First-principles data

According to DFT-r2SCAN, a vanadium dopant on a molybdenum site (next to 2 N) in Ta3Mo3CN3 in P4mm (substituted fraction x = 1/12) has a DOS within ~0.4 eV of EF of 0.415 states/eV per atom. At the r2SCAN+rVV10+SOC level, Ge substituting for Sb (site 2 of 2) in In4Sb3Se in I-42m (1 in 12) shows a DOS within ~0.4 eV of EF of 0.259 states/eV per atom. According to DFT-HSE06, a neutral Al vacancy (next to 6 Al, 2 Cu and 2 Pt) in Pt3Cu2Al10 in I4/mmm (30-atom cell) has a DOS within ~0.4 eV of EF of 0.315 states/eV per atom. According to DFT-PBEsol, Sc4AsS2 in Cmcm has a DOS within ~0.4 eV of EF of 0.585 states/eV per atom.